Simulation summary

With r2SCAN meta-GGA, we obtain for the titanium vanadium aluminum nitride Ti$_{3}$VAl$_{2}$N$_{2}$ (P3m1, trigonal) (spin-orbit: if heavy) a r2SCAN square-wire resistivity ρ (w = 8 nm, T = 300 K, any SOC correction included) of 34.9 uOhm cm.

Calculations on La$_{2}$SnO$_{2}$S$_{2}$ (R-3m, rhombohedral) with r2SCAN meta-GGA yield a bulk modulus B of 87 GPa.

Calculations on BaCd2Sb2 (P63/mmc) with r2SCAN meta-GGA yield a magnetization M of 0.00 μB/atom.

Calculations on Ti5Al8B26 (P6/mmm) with r2SCAN meta-GGA yield a ΔH$_{f}$ of -0.45 eV/atom.

Calculations on ThAsTe$_{2}$ (Cmcm, orthorhombic) with r2SCAN+rVV10 yield a bandwidth of hyperbolic dispersion of 1.17 eV, a C* of 2, a CIE L* of 72, a colour coordinate a* of 1, a color coordinate b* of 1 and a minimum ħω_p over polarizations of 1.45 eV.

Calculations on the (001) surface of Zr6S (F222) with r2SCAN meta-GGA yield a surface energy γ of 1.41 J/m^2.

With r2SCAN+rVV10 with independent particles and HSE06's gap, we obtain for Zn$_{7}$Al$_{2}$O$_{14}$H$_{14}$Br$_{6}$F$_{4}$ (P-1, triclinic) a difference in optical absorption threshold between polarizations of 2.99 eV, an ion-clamped dielectric constant within the independent-particle approximation (IPA) of 3.65 and a photovoltaic efficiency limit for an absorber thickness of 500 nm of 6.1 %.

Calculations on the lanthanum nickel oxide La$_{2}$Ni$_{2}$O$_{7}$ (Fd-3m, cubic) with r2SCAN+U yield a V/N of 12.2 Å³/atom.